Simulation summary

Crystal	Space group	System	Functional	Distance between the In-P neighbours that the load stretches most (at 12.5% tensile strain) [Å]	Distance between the In-P neighbours that the load stretches most (at 15% tensile strain) [Å]	Distance between the In-P neighbours that the load stretches most (at 16.8% tensile strain) [Å]	Distance between the In-P neighbours that the load stretches most (at 17.5% tensile strain) [Å]	Distance between the In-P neighbours that the load stretches most (at 18.8% tensile strain) [Å]	Distance between the In-P neighbours that the load stretches most (at 20% tensile strain) [Å]
In1 P1	F4̄3m	ordered alloy with Sc substituting for 1 of 8 In atoms, neutral In₇ScP₈ supercell, space group F4̄3m, uniaxial tension along [111], all other stress components relaxed	r2SCAN meta-GGA	2.809	2.903	2.997	3.044	3.117	3.320